Crystal	Space group	System	Functional	Remark	CBM depth below vacuum [eV]	experimental value
TeSe2	C2/m	sheet, 3 layers	r2SCAN+rVV10	-	4.14	-
CuAlSe2	R3m	(11-20) surface, 11.9 Å film	r2SCAN	-	4.14	-
rhombohedral Ac1 Br1 F1 I1	No. 160	2D slab, 2 monolayers	rVV10	doubtful	3.30	-
tetragonal Ag1 Au1 Cl6 Cs2(100) slab	No. 139	film thickness 14.4 Å	vdW-DF3-opt2	-	5.21	-
rhombohedral Ge1 Ni1 O3(0001) slab	No. 148	film thickness 13.6 Å	r2SCAN+rVV10	-	3.49	-
S1 Sb4 Te5	-	2D slab	HISS	-	4.25	-
hexagonal lanthanum tribromide(0001) slab	-	film thickness 20.0 Å	r2SCAN+D4	-	3.39	-
MgZn2O3	Pmn21	(010) surface, 9.6 Å film	AM05	-	3.23	-
monoclinic Al2 Ga3 N1 P4(010) slab	No. 8	film thickness 5.6 Å	PBEsol	-	4.91	-
monoclinic Cd2 Cs2 O1 Se2(010) slab	No. 12	film thickness 10.8 Å	r2SCAN+D4	-	2.49	-
tetragonal In1 P1 Sr1(100) slab	No. 129	film thickness 4.3 Å	TM	-	3.26	-
BaSiO3	P212121	(001) surface, 18.7 Å film	SCAN+rVV10	-	0.64	-
monoclinic Cd1 Na1 O2 Rb1(001) slab	No. 15	film thickness 9.6 Å	HSE06	-	1.64	-
In1 Se2	-	2D slab	r2SCAN+D3(BJ)-ATM	-	4.97	-
orthorhombic CuInS₂ (copper indium disulfide)	No. 33	(010) surface, film thickness 7.7 Å	r2SCAN+D3(BJ)	-	4.24	CuInS2 (chalcopyrite, I-42d): electron affinity = 4.04 eV
monoclinic Bi1 Ga1 Se3(010) slab	No. 11	film thickness 11.7 Å	PBEsol	doubtful: the cells may differ in a second way, such as a distortion that only some of them made, so their differences needn't come from the stated change	4.24	-